According to GGA-PBEsol, a (001) superlattice of rock-salt MgO and ZnO (3 and 1 cation planes in turn, stress-free, space group P4/mmm, pseudocubic axes a ≤ b) (remark: the same calculation in PBEsol on the r2SCAN+rVV10 structure missed its lab check) has an ε∞ along a of 3.70, a relative permittivity at optical frequencies for E ∥ b of 3.70 and a high-frequency dielectric constant along c of 3.60. According to transition-state theory on rev-vdW-DF2//r2SCAN+rVV10, the etch step (*O)3Si(OH) + HF(g) → (*O)2SiF(OH) + *OH (HF breaking the Si-O back bond) on α-quartz SiO₂(101̄0) at 7.6 vicinal silanol groups/nm² (1.31 nm² cell) (remark: r2SCAN+rVV10 missed its lab check on barriers) has a log10 of the reaction rate per free site in s⁻¹ from the gas phase at 1 Torr and 25 °C of -20.0, a log10 of the reaction rate per free site in s⁻¹ from the gas phase at 1 Torr and 250 °C of -10.5, a log10 of the reaction rate per free site in s⁻¹ from the gas phase at 1 Torr and 600 °C of -5.4, a log base 10 of the per-second reaction rate constant of the adsorbed species at 25 °C of -19.7, a log base 10 of the per-second reaction rate constant of the adsorbed species at 250 °C of -6.0 and a log base 10 of the per-second reaction rate constant of the adsorbed species at 600 °C of 1.3. At the r2SCAN on HSE06 geometries level, a Si-on-C antisite paired with an As dopant on a Si site (Si(C)–As(Si)) in 4H-carborundum (4H polytype, charge 0, spin 1/2, on the hexagonal site of C and the quasi-cubic site of Si, about Cs symmetry, nucleus: As with 3 C at 1.97 to 1.98 Å and 1 Si at 2.21 Å, part of the defect and with the most spin) (remark: this charge is never the stable one) shows a quadrupole coupling constant e²qQ/h of ⁷⁵As of -153 MHz and an atomic spin population (Voronoi partitioning) of 0.156 electrons. According to RPBE on r2SCAN geometries, a Be dopant on a Rh site (Be(Rh)) in rhodium monosilicide (Pnma, No. 62) (remark: not checked against measurements) has a heat of solution of beryllium (references: bulk Be and bulk Rh) of 2.10 eV. According to RPBE at r2SCAN's lattice, a C dopant on an O site paired with a C dopant on an O site (C(O)–C(O)) in ferroelectric orthorhombic hafnium(IV) oxide (charge -2, at a 3-fold site of O and a 4-fold site of O, C1 symmetry, local vibrational mode: the highest of 2, mainly a stretch of C-C) (remark: its lab check passed, but had no case like this) has a harmonic vibrational wavenumber of 998 cm-1. According to ωB97M-V/SMD//B3LYP-D4, the aqueous cleavage of the Ge-N bond of GeF3-NHGe(OH)3 (a cluster model of the oxidised surface of a nitride of Ge) by HF2⁻ (3 further explicit waters, etchant at 1 mol/L, associative path) (remark: this method missed its lab check) has a relative Gibbs energy of the pre-reactive complex (25 °C, separated reactants as zero) of 11.9 kJ mol⁻¹, a G_rel of the 1st TS (forming Ge–O bond, 25 °C, zero at separated reactants) of 12.9 kJ mol⁻¹, a Gibbs energy change from the separated reactants to the first intermediate (adduct) at 25 °C of -24.1 kJ mol⁻¹, a free energy of intermediate 2 (an adduct) with respect to the isolated reactants at 25 °C of -21.6 kJ mol⁻¹, a relative free energy of TS3 (2 H transfers, 25 °C, isolated reactants = 0) of -20.2 kJ mol⁻¹ and a Gibbs free energy of the third intermediate (adduct) relative to the separated reactants at 25 °C of -33.1 kJ mol⁻¹. According to rev-vdW-DF2, an adsorbed Nb monomer on clean NiSi(010) (Miller indices referred to the Pnma cell with shortest edge b) (remark: the same calculation in r2SCAN+rVV10 missed its lab check on metal adatoms; the adatom is only metastable, as it can enter the surface; the thin slab distorts; the surface is metastable, as it has a lower form) has a ΔE_ads from the free atom (negative = exothermic) of -6.998 eV. According to r2SCAN+rVV10, the etch step Br2(g) → Br (on a further Ge) + Br (on the site's neighbour Ge and the site's own Ge), with the surface's Ge-Ge (the named bond) parted (the first reaction of Br2 near the Ge-Ge back bond of (*Ge)2(*GeBr)GeBr) on Br-terminated Ge(100)-(2×1) (one Br per dimer atom) (1.28 nm² cell) has a change Δp in the outward component of the cell's electric dipole moment from the starting surface to the activated complex of -0.02 e Å and a shift in the cell's outward dipole moment in the adsorbed-product state, referenced to the surface before the step of 0.05 e Å. According to r2SCAN-D4//ωB97X-D3(BJ), the reactant complex of the gas-phase abstraction Cu(P(CH3)3)Cp + NH2 → Cu(P(CH2)(CH3)2)Cp + NH3 (doublet) (remark: not checked against measurements) has an enthalpy relative to the separated reactants at 298 K of -99.5 kJ mol⁻¹. At the r2SCAN with semicore states level, an In atom (bonded to 5 O at 2.09 to 2.22 Å) in a-In-Zn-O (cation ratio In:Zn = 1:3) (defect-free, quenched sample 7) (remark: such values missed their lab check, which had only other elements; a learned potential made the glass) shows a C_Q (e²qQ/h) of ¹¹⁵In of 177 MHz. According to DD-r2SCAN, W on Ge's site in rutile GeO2 (P42/mnm) (net spin 1 μB at charge +1 and 2 μB at charge 0) (remark: such values missed their lab check) has a free-to-bound emission linewidth at 0 K (hole capture in charge state 0) of 0.65 eV. According to RPBE//rev-vdW-DF2, the reaction Co(tmeda)Cl2* → CoCl2* + tmeda* on Si-terminated CoSi2(111) precovered with 16.1 Si per nm² (1.49 nm² cell, tmeda: tetramethylethylenediamine) (remark: only an estimate, as no saddle converged; a reactant or product has no intact minimum) has an energy of the activated complex relative to the reactant in the gas phase of 0.24 eV. At the rev-vdW-DF2 level, an ordered monolayer of the carboxylic acid C12H24O2 (R-COOH → RCOO* + H*, R = undecyl, H* on a surface anion) on bare rutile TiO₂(110) (2.61 molecules per nm², 1 per cell) (remark: not checked against measurements; sensitive to the slab's thickness) shows a per-molecule reaction energy ΔEr (from the uncoated surface and gaseous reactant, ΔEr < 0 favorable) of -2.49 eV and a monolayer formation energy per unit area from the uncoated surface and the gas (negative if favourable) of -6.5 eV/nm². At the RPBE on r2SCAN geometries level, vacancy-mediated Ni diffusion in platinum dialuminide (Fm3̄m, No. 225) (on Al's site, paired with a vacancy of Al, rich limits set by the pure elements or spontaneous vacancies, ignoring other compounds) (remark: the same calculation in r2SCAN missed its lab check; diffusion in real samples may be far faster) shows an activation energy of diffusion with equilibrium vacancies, Pt-rich of 1.57 eV and an activation energy of diffusion with equilibrium vacancies, Al-rich of 2.89 eV. At the rev-vdW-DF2 level, the reaction Ir(C2H4)2(acac)* → Ir(C2H4)2* + acac* on Ir(211) precovered with 4.4 Al per nm² (1.82 nm² cell, acac: acetylacetonate) (remark: this method missed its lab check on clean surfaces' barriers; an adsorbed state may be short-lived; the barrier may be far too high, as the path may not begin at the reactant's lowest pose; no saddle was found on the path) shows a top of the proposed energy profile, referenced to the adsorbed reactant of 0.51 eV. According to r2SCAN+rVV10//rev-vdW-DF2, the decomposition of chemisorbed or physisorbed Hf(NH)I₃ to surface-bound HfNI₃ and H on Hf/N-terminated HfN(100) (remark: this method puts whole depositions too far uphill) has a ΔE_rxn (species adsorbed separately) of 0.14 eV. According to r2SCAN+rVV10, polar Pca2₁ Hf₀.₅Zr₀.₅O₂ with cation-site fractions of 6.25% La and 6.25% Ta ((001) film at +2% biaxial strain, one quasi-random Hf14Zr14La2Ta2O64 cell) has a volume per cation site of 35.11 Å^3, a mean displacement of the anions along the polar axis from the cubic fluorite positions of 0.248 angstrom and an average in-plane normal stress, (σ1 + σ2)/2, tension positive of 7.4 GPa. At the r2SCAN+rVV10 on rev-vdW-DF2 geometries level, an ordered monolayer of the carboxylic acid C7H5F9O2 (R-COOH → RCOO* + H*, R = 1H,1H,2H,2H-perfluorohexyl, H* on a surface anion) on clean α-Al₂O₃(0001) surface (remark: not checked against measurements; a small difference, which magnifies errors; at one density or more, includes a rearrangement of the surface; at one density or more, a surface atom has sunk, which raises the work function, and another form may be as low) shows a reaction energy ΔEr per molecule inserted into the monolayer (from 2.04 to 2.56 molecules/nm², negative if downhill) of -2.2 eV. At the LC-ωPBE-D3(BJ)/SMD//B3LYP-D4 level, Si-H oxidation in Si(SiH₃)(OH)₂-H by ethaneperoxoic acid with HF in water (Si cluster model) (3 further explicit waters, etchant at 1 mol/L, its parts already together, an alternative to the lowest path found, one-step oxidation) (remark: this method missed its lab check) shows an effective activation Gibbs energy at 25 °C (maximum rise above the lowest preceding minimum, reactants included) of 146.8 kJ mol⁻¹. At the PBE0-D3(BJ) on r2SCAN+rVV10 geometries level, the reaction Si-O + CH3OH → Si-OCH3 + H-O of one molecule with one Si-O bond in organosilicate glass (SiCOH) with one methyl group to three Si (modelled as Si30C10O55H30) (at one 1.62 Å bond picked as typical, with the attacked Si bonded to 4 O, and the leaving O to 2 Si at an angle of 136° to the bond) (remark: barely checked against measurements; the glass is a bond-switching model; probably about 0.2 eV too low, to judge by coupled cluster on molecules; the highest of 2 saddles) shows a ΔE‡ (relative to the separated gas molecule and glass) of 1.60 eV and a reaction barrier measured from the molecule's most stable state beside the bond of 1.54 eV. According to HSE, an O dopant on a N site paired with a Mn dopant on a Ga site (O(N)–Mn(Ga)) in α-gallium mononitride (in its lowest form at each charge) (remark: not checked against measurements) has a transition level ε(+/0) measured from the VBM of 1.09 eV, a pressure dependence of the (+1/0) level above EV, d(ET − EV)/dP of 13 meV/GPa and a shift per unit pressure of the (+1/0) trap depth measured from the conduction band edge, EC − ET of 25 meV/GPa. At the PW6B95-D3(BJ)//ωB97X-D3(BJ) level, the gas-phase protolysis GeH(OCH3)3 + CH3OH → Ge(OCH3)4 + H2 (remark: the same calculation in ωB97M-V missed its lab check on activation energies) shows an enthalpic barrier at 298 K from infinitely separated reactants along the singlet reaction path of 133.5 kJ mol⁻¹. At the r2SCAN+rVV10 level, charge-compensated Mg-doped tetragonal Hf₀.₇₅Zr₀.₂₅O₂ (P42/nmc) with Mg on 6.25% of cation sites and vacancies on 3.12% of O sites (stress-free, one quasi-random Hf23Zr7Mg2O62 cell) (remark: this method missed its lab check; the tetragonal cell is distorted, and is tetragonal only on average) shows a relative energy (polar Pca2_1 phase = 0) of 6.2 meV per formula unit. According to PBEsol on r2SCAN+rVV10 geometries, perovskite BaZrO3 with 1 La for Ba and 1 Li for Ba in 8 formula units (lowest arrangement found, stress-free, space group Pm, pseudocubic axes a ≤ b ≤ c) (remark: not checked against measurements) has a ⟨Z*aa⟩ of O of -2.93 e, an average Born effective charge of O along the b axis of -2.91 e and an average Born effective charge of O along the c axis of -2.85 e.